Simulation summary

When Ag2PbZnTe3S [Cm, no. 8] is calculated with r2SCAN+rVV10, the formation energy per atom is -0.20 eV per atom.